Computed values

one V atom on free-standing monolayer 1T-ZrS2 with two S vacancies, one in each face and as close as they can be, where it lands
functional: r²SCAN+rVV10
remark: this method missed its lab check
out-of-plane distance from the center plane of the sheet: 2.24 Å

one Pd atom on free-standing monolayer 1H-MoS2 with two S vacancies, one in each face and as close as they can be, at 4% biaxial tension, where it lands
functional: r²SCAN+rVV10
remark: this method missed its lab check
out-of-plane distance from the center plane of the sheet: 1.89 Å

graphene (free-standing) with a six-atom, single-ring vacancy, plus one Xe atom, at the top of the permeation barrier
functional: r²SCAN+rVV10
vertical distance from the central plane of the sheet: 0.44 Å
radial distance from the surface normal through the defect centre: 0.00 Å
Xe Bader charge: 0.23 e
smallest separation between the guest xenon and any carbon atom of the host sheet: 2.97 Å
aperture widening (avg. in-plane shift of nearest atoms away from guest): 0.01 Å
displacement of the most displaced sheet atom: 0.01 Å

individual Se atom on a defect-free, free-standing trigonal prismatic (1H) WSe2 monolayer, at the top of the permeation barrier
functional: r²SCAN+rVV10
remark: bonds of the sheet break open; new bonds form within the sheet; the top is a crossing of two spin states, not a saddle; changing places with one of the sheet's atoms may be far easier
vertical distance from the central plane of the sheet: 0.00 Å
Se Bader charge: -0.31 e
magnetic moment in the PAW sphere of Se: 0.20 μ_B
smallest separation between the guest selenium and any tungsten atom of the host sheet: 2.42 Å
displacement of the most displaced sheet atom: 1.47 Å
membrane deformation energy: 6.19 eV

one C atom on suspended 1H-WSe2 monolayer with a closest-spaced top–bottom pair of Se vacancies, at the top of the permeation barrier
functional: r²SCAN+rVV10
remark: bonds of the sheet break open
vertical distance from the central plane of the sheet: 0.01 Å
C Bader charge: -1.38 e
magnetic moment in the PAW sphere of C: 0.00 μ_B
smallest separation between the guest carbon and any tungsten atom of the host sheet: 1.95 Å
displacement of the most displaced sheet atom: 0.34 Å
membrane deformation energy: 1.67 eV

one Cd atom on free-standing monolayer h-BN with a four-atom hole (one N and its three neighbours) whose 6 rim atoms are replaced by O, where it lands
functional: r²SCAN+rVV10
remark: this method missed its lab check
out-of-plane distance from the center plane of the sheet: 2.24 Å

single Nb atom on freestanding pristine monolayer HfSe2 in the 1T phase, at the transition state for crossing the sheet
functional: r²SCAN+rVV10
out-of-plane distance from the center plane of the sheet: 0.32 Å
Bader charge on the Nb atom: 1.17 e
minimum Nb–Se distance: 2.45 Å
minimum Nb–Hf distance: 2.76 Å
deformation energy, E_def, of the 2D sheet: 5.59 eV

lone calcium atom on a free-standing one-layer 1T-PtSe2 membrane with two Se vacancies, one in each face and as near each other as possible, at the relaxed adatom position
functional: r²SCAN+rVV10
remark: this method missed its lab check
out-of-plane distance from the center plane of the sheet: 1.82 Å

one S atom on free-standing monolayer h-BN with a single B vacancy whose 3 rim atoms are replaced by O, at the transition state for passing through
functional: r²SCAN+rVV10
remark: bonds of the sheet break open
vertical distance from the central plane of the sheet: 0.63 Å
S Bader charge: -0.17 e
magnetic moment in the PAW sphere of S: 0.00 μ_B
smallest separation between the guest sulfur and any oxygen atom of the host sheet: 1.71 Å
smallest separation between the guest sulfur and any boron atom of the host sheet: 1.79 Å
displacement of the most displaced sheet atom: 1.46 Å

one Pb atom on free-standing single-layer h-BN with a tetravacancy (one N and its three neighbours) having 6 H-terminated rim atoms, one H each, at the relaxed adatom position
functional: r²SCAN+rVV10
remark: this method missed its lab check
out-of-plane distance from the center plane of the sheet: 2.82 Å